Calculated properties

Task: estimate the r2SCAN on HSE06 geometries result for Mg-site Li adjacent to O-site N (LiMg–NO) in rock-salt MgO (charge 0, spin 1, about C2v symmetry, nucleus: Mg with 5 O at 2.03 to 2.12 Å and 1 N at 2.19 Å, 2.19 Å from the atom with the most spin, mean of 4 alike) (remark: the isotropic part lacks core polarization).
Answer: isotropic part of the ²⁵Mg hyperfine tensor 1.81 MHz and anisotropic ²⁵Mg hyperfine coupling constant b (A∥ = a + 2b) -0.47 MHz